Calculated properties

With PBEsol on r2SCAN+rVV10 geometries, we obtain for halite-structure MgO with 2 B on the Mg sublattice and 2 N on the O sublattice, 16 formula units per cell (lowest arrangement found, stress-free, space group Cc, pseudocubic axes a ≤ b ≤ c) (remark: this method missed its lab check; the rock-salt cell is probably only metastable) an optical permittivity along a of 3.24, an optical permittivity along b of 3.34 and an optical permittivity along c of 3.29.

Calculations on the dissociation of adsorbed WCl into adsorbed W and Cl on the Si-terminated (112) surface of tetragonal WSi₂ at an initial iodine coverage of 4.8 atoms/nm² (1.24 nm² surface supercell) with optB88-vdW//rev-vdW-DF2 (remark: the same calculation in rev-vdW-DF2 missed its lab check on clean surfaces' barriers; the surface itself rearranges; the layer rearranges into a higher form than its reference, and a lower one may exist; the saddle has no imaginary mode on a rigid slab) yield a reverse activation barrier from the separately adsorbed products of 0.27 eV.

With DFT-HSE06, we obtain for Ga on Al's site next to Zn on Al's site in alpha-Al2O3 [R-3c] (charge +1, spin 1, about C1 symmetry, nucleus: Ga with 6 O at 1.88 to 2.08 Å, part of the defect, 4.92 Å from the atom with the most spin) (remark: HSE06, which gave the structure, may spread the hole too far) a quadrupole coupling eQVzz/h of ⁶⁹Ga of 14.0 MHz, a field-gradient asymmetry η of 0.02, a net spin on the atom (in its Voronoi cell) of -0.001 electrons, a net s spin on the atom (in its PAW sphere) of -0.002 electrons, a net p spin on the atom (in its PAW sphere) of -0.002 electrons and a net d spin on the atom (in its PAW sphere) of 0.002 electrons.

With HSE06 on r2SCAN+rVV10 geometries, we obtain for monolayer HfS2 on a polar monolayer of CuGaP2Se6 (√3×√3 on 1×1 cells, rotated by 30°, the polar layer strained to fit, the polar layer's dipole towards HfS2, which lies on its side with the Cu) (remark: not checked against measurements) a calculated band gap of 1.1 eV.

Calculations on Pt(CH₃)₂(cod)(g) + AlH(CH₃)₂(g) → PtH(CH₃)(cod)(g) + Al(CH₃)₃(g) (cod: 1,5-cyclooctadiene) with r2SCAN-D4 on a saddle from the learned potential OrbMol-v2 (remark: not checked against measurements; DFT didn't confirm this saddle) yield a transition-state electronic energy relative to the separated reactants (singlet path, step 2 of 2) of -76.9 kJ/mol.

With DFT-HSE06, we obtain for a complex of Hf incorporated on the Zr sublattice and F incorporated on the O sublattice in monoclinic ZrO₂ [P2₁/c] (charge 0, spin 1/2, on the O site with 3 Zr at a mean 2.09 Å, about C1 symmetry, nucleus: Zr with 7 O at 2.07 to 2.26 Å, 3.39 Å from the atom with the most spin) (remark: hardly checked against measurements for such a metal; much of the isotropic part may be the PAW potential's error; the isotropic part is numerically unsure by about 3 MHz; the orbital term is left out, and may be large; the isotropic part lacks core polarization) an isotropic ⁹¹Zr hyperfine coupling a of -6.30 MHz.

With DFT-HSE06, we obtain for a complex of Y incorporated on the Hf sublattice and Si incorporated on the Hf sublattice in monoclinic HfO₂ [P2₁/c] (charge 0, spin 1/2, about C1 symmetry, nucleus: Y with 7 O at 2.14 to 2.77 Å, part of the defect, 4.58 Å from the atom with the most spin) (remark: a lower, rearranged state exists) a net spin on the atom (in its Voronoi cell) of 0.003 electrons and a net p spin on the atom (in its PAW sphere) of 0.003 electrons.

Calculations on the reaction H2O2* → 2 OH* on Co(0001) with harmonic transition-state theory on rev-vdW-DF2 (remark: this method missed its lab check on barriers; only an estimate, as no saddle converged) yield a log10 of the forward rate constant in s⁻¹ (200 °C) of 12.9, a log10 of the forward rate constant in s⁻¹ (300 °C) of 13.0, a log10 of the forward rate constant in s⁻¹ (400 °C) of 13.1, a log10 of the backward rate constant in s⁻¹ (300 °C, per site at unit coverages) of -20.7 and a log10 of the reaction probability per collision from the gas (300 °C) of 0.0.